Simulation summary

Formula & Space group & Theory & Remark & ΔHf [eV per atom] \\
\hline
Ga5NAs3Sb & R3m & WC & doubtful: it includes the strain energy of another functional's geometry & -0.1 \\
TlInCdGeS4 & #23 & DFT (LDA) & doubtful: it includes the strain energy of another functional's geometry & -0.4 \\